Calculations on amorphous indium gallium zinc oxide (In:Ga:Zn = 1:3:6 in atomic ratio) with interstitial oxygen (charge -2, as an oxide ion, with O bonded to Ga at 1.83 Å, Ga at 1.99 Å, In at 2.14 Å) with r2SCAN (remark: a learned potential made the glass) yield an ω$_{max}$ of the defect (harmonic, host fixed) of 668 cm⁻¹ and a QTAIM charge of that O atom of -1.33 e.

With r2SCAN, we obtain for chlorine interstitial (Cl_i) in a-InGaZnO$_{4}$ quenched at a rate of 270 K/ps (charge -1, as a chloride ion, with Cl bonded to Zn at 2.38 Å, Zn at 2.40 Å, In at 2.75 Å) (remark: a learned potential made the glass) an ω$_{max}$ of the defect (harmonic, host fixed) of 285 cm⁻¹ and a QTAIM charge of that Cl atom of -0.66 e.

With r2SCAN, we obtain for interstitial Cl in amorphous Ga-Zn oxide (Ga:Zn = 1:2) (charge -1, as a chloride ion, with Cl bonded to Zn at 2.30 Å, Zn at 2.38 Å) (remark: a learned potential made the glass) an ω$_{max}$ of the defect (harmonic, host fixed) of 232 cm⁻¹ and a QTAIM charge of that Cl atom of -0.66 e.

With r2SCAN, we obtain for amorphous indium gallium zinc oxide (In:Ga:Zn = 1:4:1 in atomic ratio) with interstitial fluorine (total charge -1, fluoride configuration, F bonded 1.84 Å from one Ga and 2.19 Å from another) (remark: a learned potential made the glass) an ω$_{max}$ of the defect (harmonic, host fixed) of 478 cm⁻¹ and a QTAIM charge of that F atom of -0.79 e.

With r2SCAN, we obtain for O interstitial in amorphous In$_{2}$O$_{3}$ (charge -2, as an oxide ion, with O bonded to In at 2.09 Å, In at 2.18 Å, In at 2.29 Å, In at 2.41 Å) (remark: a learned potential made the glass) an ω$_{max}$ of the defect (harmonic, host fixed) of 522 cm⁻¹ and a QTAIM charge of that O atom of -1.30 e.